First-principles data

At the hybrid DFT (HSE06) level, aluminum incorporated on the silicon sublattice neighboring the oxygen interstitial (Al$_{Si}$–O$_{i}$) in β-trisilicon tetranitride (most stable geometry for each charge state) (remark: not checked against measurements) shows an acceptor level (0/−) above E$_v$ of 0.71 eV, a dε(0/-1)/dP, referenced to the VBM of -1 meV/GPa and a ∂(E$_{CBM}$ − ε(0/-1))/∂P of 15 meV/GPa.

At the r2SCAN+rVV10 with HSE06 band edges level, hydrogen incorporated on the sulfur sublattice (HS) in rhombohedral moly disulfide (Wyckoff 3a site, 3-fold coordinated by Mo, mean neighbour distance 2.40 Å) (remark: this method missed its lab check) shows a donor level (+/0) above E$_v$ of 0.26 eV, a donor level (+/0) below E$_c$ of 1.17 eV, an acceptor level (0/−) above E$_v$ of 0.81 eV and an acceptor level (0/−) below E$_c$ of 0.62 eV.

According to r2SCAN with HSE06 band edges, B on Cu's site in cuprite (Cu2O) (remark: spin-orbit coupling matters here, and is left out; the carriers probably lie mostly on the host's atoms) has a double donor level (2+/+) above E$_v$ of 0.39 eV, a double donor level (2+/+) below E$_c$ of 1.64 eV, a donor level (+/0) above E$_v$ of 0.95 eV and a donor level (+/0) below E$_c$ of 1.08 eV.

According to r2SCAN with HSE06 band edges, ruthenium incorporated on the germanium sublattice (RuGe) in zinc-blende GeSi (remark: less sure for a partly filled d or f shell) has an acceptor level (0/−) above E$_v$ of 0.95 eV and an acceptor level (0/−) below E$_c$ of 0.14 eV.

According to G0W0 from r2SCAN + r2SCAN relaxation energies, the chlorine interstitial (Cl$_{i}$) in alpha-gallium sesquioxide (remark: a lower state may be missing; an unsure finite-size correction; the host's gap may be too narrow; not converged with the cell's size; not checked against measurements) has a transition level (5+/3+) above E$_v$ of 1.21 eV.

At the HISS level, lutetium incorporated on the hafnium sublattice (LuHf) in monoclinic hafnium(IV) oxide (space group No. 14) (spin-polarized, total moment 1 μB at charge state 0 and 0 μB at charge state -1) (remark: the same atoms are lower as another defect; the host itself traps this carrier about as well; this method missed its lab check) shows an acceptor level (0/−) above E$_v$ of 1.03 eV and an acceptor level (0/−) below E$_c$ of 5.55 eV.

According to dielectric-dependent range-separated hybrid r2SCAN, Re on W's site in free-standing monolayer WSSe (Janus 2H) (remark: such values missed their lab check) has a donor level (+/0) above E$_v$ of 1.65 eV, a donor level (+/0) below E$_c$ of 1.12 eV, a vacuum-referenced (+1/0) charge transition level of -4.47 eV, an acceptor level (0/−) above E$_v$ of 2.46 eV, an acceptor level (0/−) below E$_c$ of 0.30 eV and a vacuum-referenced (0/-1) charge transition level of -3.65 eV.

At the hybrid DFT (HSE06) level, Re on Mo's site beside an adatom of H in free-standing monolayer 2H-MoTe2 (remark: the same atoms are lower as another defect; such values missed their lab check) shows an acceptor level (0/−) above E$_v$ of 1.28 eV, an acceptor level (0/−) below E$_c$ of 0.29 eV and a vacuum-referenced (0/-1) charge transition level of -3.94 eV.